{"compound": "Pd3AgSe6", "space_group": "R3", "system": "neutral Se-on-Pd antisite (site 2 of 3), 40-atom cell", "method": "HSE06", "DOS within ~0.4 eV of E_F [states/eV per atom]": 0.355}
{"compound": "rhombohedral Mg4PdAg2Sn", "space_group": "R-3m", "system": "neutral Mg vacancy defect (14-fold site), supercell of 32 atoms", "method": "r2SCAN+rVV10", "DOS within ~0.4 eV of E_F [states/eV per atom]": 0.281}